Calculations on electron-impact ion-pair formation from gas-phase Zn(GeH$_3$)Cl producing ZnCl⁻ and GeH$_3$⁺ with CCSD(T)//ωB97X-D3(BJ) (remark: not checked against measurements) yield a thermodynamic threshold energy at 0 K of 8.87 eV.
With PBEsol, we obtain for a freestanding (0001) thin film (t = 0.99 nm) of Co (P6$_3$/mmc, #194) (5 monolayers, 300 K, transport along [11$\bar{2}$0]) (remark: not checked against measurements; a lower magnetic state may have been missed) a ballistic conductance per unit width at E − E$_F$ = -0.2 eV of 15.9 G₀/nm, a ballistic conductance per unit width at E − E$_F$ = -0.1 eV of 16.6 G₀/nm, a ballistic conductance per unit width at E − E$_F$ = +0.1 eV of 15.8 G₀/nm and a ballistic conductance per unit width at E − E$_F$ = +0.2 eV of 16.2 G₀/nm.
Calculations on the reaction in water with reactants H$_3$PO$_4$ and Si(OH)(OSiH$_3$)(NHSiH$_3$)$_2$ and products Si(OH)(NHSiH$_3$)$_2$(OP(O)(OH)$_2$) and SiH$_3$(OH) (undissociated solutes at 1 mol L⁻¹ in pure water, no explicit solvent molecules) with r2SCAN-D4/SMD//B3LYP-D4 (remark: checked against only a few measurements) yield a reaction Gibbs energy Δ$_r$G at 25 °C of 5.9 kJ/mol.
Calculations on interstitial Fe in HfO2 (Pca21) (in the lowest form on its migration path) with PBEsol (remark: not checked against measurements) yield a V$_{rel}$ (q = 0) of 9.4 Å³.
With r2SCAN+rVV10, we obtain for tetragonal (P42/nmc) Hf0.5Zr0.5O2 with Ge on 3.12% of the cation sites and uncompensated vacancies on 3.12% of the O sites (stress-free, one quasi-random Zr16Hf15GeO62 cell) a mean q$_B$(Ge) of 0.42 e, a mean q$_B$(Hf) of 2.73 e, a mean q$_B$(Zr) of 2.68 e and a mean q$_B$(O) of -1.36 e.
Calculations on the fcc Cu(111)/Cu(111) interface with 12 × 10¹⁴ S atoms/cm² between the two sides (bottom-up layer sequence, 0° between close-packed rows, leads aligned with one another) with LAK + Landauer transport (remark: the same calculation in r2SCAN missed its lab check on sharp joins of pure metals; an idealized interface) yield a specific resistance of 5.47 fΩ m², a 1 − T̄ (T̄ = mean electron transmission probability) of 85.9 % and a Landauer conductance per unit area of 0.1571 ×10¹⁵ S/m².
Calculations on a Ga atom (bonded to 4 O; 2.42 Å from the defect) at interstitial H (charge +1; as a hydroxyl; nearest metals Ga at 2.4 Å, Zn at 2.5 Å, Zn at 2.7 Å, Zn at 2.7 Å and Zn at 3.2 Å) in underdense amorphous InGaZnO$_4$ of density 4.75 g/cm³ with r2SCAN (remark: not checked against measurements; a learned potential made the glass; without the cell's charged background, about 0.2 eV higher per unit of positive charge; with the core hole its sign may differ) yield an initial-state Ga 1s core-level binding energy shift relative to the Ga average in the defect-free film of 0.25 eV and a ΔE$_B$(Ga 1s, initial state) with respect to the same site in the defect-free cell of 0.46 eV.
With r2SCAN+rVV10 with HSE06 band edges, we obtain for $\mathrm{Ta_{i}}$ in Te-I (dopant-favourable growth limit, μ_Ta − μ_Ta(elemental) = -1.47 eV) (remark: an unsure finite-size correction; a lower state may be missing; not checked against measurements) a formation energy E$_f$ of the defect with charge +3 for a Fermi level at the top of the valence band of 2.02 eV, a formation energy E$_f$ of the defect with charge +2 for a Fermi level at the top of the valence band of 2.21 eV, a formation energy E$_f$ of the defect with charge +1 for a Fermi level at the top of the valence band of 2.61 eV, a formation energy E$_f$ of the defect with charge 0 for a Fermi level at the top of the valence band of 3.06 eV, a formation energy E$_f$ of the defect with charge -1 for a Fermi level at the top of the valence band of 3.56 eV and a midgap formation energy of 2.82 eV.
Calculations on an O atom (bonded to 2 In and 2 Zn at 1.95 to 2.32 Å) in amorphous ternary oxide containing indium and zinc in a mole ratio of 2 to 1 (defect-free quenched configuration #1) with r2SCAN (remark: such values missed their lab check; a learned potential made the glass; the sign means little, as η is near 1) yield a ¹⁷O QCC (C_Q) of 1.73 MHz and a quadrupole asymmetry parameter η of 0.95.
With r2SCAN+rVV10, we obtain for H-adatom-decorated Ta_Mo in isolated 1L 2H-MoSe$_2$ (remark: the same atoms are lower as another defect; such values missed their lab check) an ε(0/-1) − E$_v$ of 1.67 eV, an E$_c$ − ε(0/-1) of -0.10 eV and a (0/-1) charge transition level relative to the vacuum level of -3.91 eV.
Calculations on a freestanding (111) thin film (t = 0.69 nm) of Al (Fm$\bar{3}$m, #225) (slab of 3 atomic layers, ordered F adlayer (7.3 atoms/nm²) on the top surface, 300 K, transport along [10$\bar{1}$]) with RPBE on rescaled r2SCAN geometries (remark: not checked against measurements; partly reconstructed from the ideal cut) yield a ballistic conductance per unit width of 13.7 G₀/nm, a conductance per unit cross-section in the ballistic limit of 1.51 ×10¹⁵ S/m², a ballistic conductance per area normalized to the bulk value of 1.05, a conductivity ratio σ/σ$_{bulk}$ assuming equal, constant relaxation times of 0.917 and a ballistic conductance normalized to the clean-film value in the same crystallographic direction of 1.28.
Calculations on the [1$\bar{2}$10]-tilt symmetric grain boundary on (10$\bar{1}$1) in hcp-Ti with r2SCAN (remark: this method missed its lab check) yield a GBE of 0.133 J/m2 and an interface excess volume per area of 0.09 angstrom.
Calculations on the (201) surface of Pd-Al compound PdAl (P2$_1$3, #198) (outer planes as cut: Pd/Pd/Pd/Pd at depths of 0.0/0.2/0.6/0.8 Å) with rev-vdW-DF2 (remark: not checked against measurements) yield a work function φ of 4.6 eV.
With HSE06, we obtain for polar orthorhombic (Pca21) Hf$_{0.5}$Zr$_{0.5}$O$_2$ with Co on 6.25% of the cation sites and compensating vacancies on 3.12% of the O sites (zero pressure, one Hf$_{15}$Zr$_{15}$Co$_2$O$_{62}$ SQS) an average clamped static dielectric constant of 22.6, a clamped static relative permittivity along a (long axis) of 19.6, a low-frequency dielectric constant along [010], clamped cell of 23.6 and a static dielectric constant parallel to the polarization axis c at constant strain of 24.7.
With r2SCAN+rVV10, we obtain for a Pca2_1 ZrO$_2$ (100) slab in vacuum (6 cation layers) (polar c axis, 2×1 supercell, clean surfaces) (remark: not checked against measurements) a relative polar displacement (film center/bulk, along P$_{bulk}$) of 78 %, a modulus of the in-plane polar displacement u$_{IP}$ (cations relative to anions, slab centre) of 0.226 angstrom and an out-of-plane cation–anion polar displacement magnitude δ$_⊥$ at the film center of 0.000 angstrom.
Calculations on an O atom (bonded to 2 In and 1 Zn at 2.02 to 2.14 Å) in amorphous mixed oxide of indium, gallium and zinc in the atomic proportions 4:2:3 (defect-free quenched configuration #2) with r2SCAN with semicore states (remark: such values missed their lab check; a learned potential made the glass) yield a ¹⁷O QCC (C_Q) of 3.08 MHz.
With ωB97M-V//ωB97X-D3(BJ), we obtain for gas-phase Ru(PF$_3$)$_3$⁺ production via e⁻ + Ru(PF$_3$)$_4$ → Ru(PF$_3$)$_3$⁺ + PF$_3$ + 2e⁻ (remark: not checked against measurements) a thermodynamic threshold energy at 0 K of 9.04 eV.
Calculations on monoclinic (P21/c) HfO2 with Si on 3.12% of the cation sites and Sn on 3.12% of the cation sites (stress-free, one quasi-random Hf30SiSnO64 cell) with LDA yield an average clamped static dielectric constant of 17.7, a smallest principal static relative permittivity, strain-clamped of 14.7, an intermediate principal static dielectric constant at constant strain of 17.9 and a highest principal static relative permittivity at constant strain of 20.5.
With r2SCAN+rVV10, we obtain for a C atom (bonded to 2 H, C and In; one of 2 alike) of gaseous (bis(trimethylsilyl)amido)diethylindium (InEt2(hmds)) (isolated molecular species) a d_C-H of 1.09 angstrom, a C–C bond length of 1.52 angstrom and a d_C-In of 2.17 angstrom.
With optB88-vdW//rev-vdW-DF2, we obtain for the reaction Ni(iPr-amd)2(g) + 4 SiH2I2(g) → NiSi2(s) + 2 CH3CH(CH3)NC(CH3)NC(CH3)CH3(g) + 2 SiI4(g) + 5 H2(g) (iPr-amd: N,N'-diisopropylacetamidinate) (remark: this method missed its lab check, putting depositions too far uphill) a reaction energy (electronic) of -0.25 eV, a reaction free energy at 200 °C with each gas at 1 bar of -2.98 eV, a reaction free energy at 300 °C with each gas at 1 bar of -3.45 eV and a reaction free energy at 400 °C with each gas at 1 bar of -3.94 eV.
Calculations on an O atom (bonded to 2 In and 1 Ga; 2.77 Å from the defect) at interstitial H (charge -1; as H on metal; nearest metals In at 1.8 Å, In at 2.2 Å, Ga at 2.3 Å, In at 2.6 Å and Ga at 3.5 Å) in amorphous ternary oxide containing indium and gallium in a mole ratio of 2 to 1 with LAK on r2SCAN geometries (remark: such values missed their lab check; a learned potential made the glass; usually not the lowest form at this charge; the sign means little, as η is near 1) yield a ¹⁷O QCC (C_Q) of -3.16 MHz.
Calculations on $\mathrm{W_{i}}$ in In$_4$AsP$_3$ (P$\bar{4}$3m, #215) (ordered compound, μ$_i$ set to the pure elements) with r2SCAN+rVV10 with HSE06 band edges (remark: a lower state may be missing; not checked against measurements) yield a midgap formation energy of 4.69 eV and an equilibrium charge state for a mid-gap Fermi level of 2 e.
Calculations on a single Sb adatom on Ag(111) with r2SCAN+rVV10 yield a shortest adatom–Ag bond length at the saddle point of the hop with the lowest activation energy of 2.65 angstrom, a height h at the TS of the most favorable hop, above the top atom of the clean surface of 2.03 angstrom, a Bader charge at the transition state for the most favourable hop of 0.03 e and a size of the adatom's Hirshfeld spin moment at the activated state of the easiest hop of 0.00 μ_B.
Calculations on HF$_2$⁻ attack in water that cleaves the Si–O bond of SiF$_3$-OGe(OH)$_3$ (a molecular model of SiGe oxide) (3 extra explicit H2O, [etchant] = 1 M, associative pathway) with B3LYP-D4/C-PCM (remark: this method missed its lab check) yield a ΔG at 25 °C from the lower to the upper of the two points defining the ωB97M-V barrier of 26.7 kJ/mol.